Simulation summary

[LAK] HfNbN2 in P4/mmm (remark: doubtful: it includes the strain energy of another functional's geometry): ΔH_mix relative to HfN (Fm-3m) and NbN (Fm-3m) = -24.90 meV per atom
[DFT-PBEsol] Hf3NbN4 in Pm-3m (remark: doubtful: the cell and its end members may not have kept one structure): ΔH_mix relative to HfN (Fm-3m) and NbN (Fm-3m) = 3.511 meV per atom